Simulation summary

At the DFT (PBEsol) level, monoclinic Bi2Sn6AuPd in C2 shows a ⟨d⟩ from the Pd site to its 8 NNs of 2.826 Å.
According to DFT-LDA, monoclinic Pd2CoRuSi8 in P2/m has a ⟨d⟩ from the Pd site to its 8 NNs of 2.461 Å.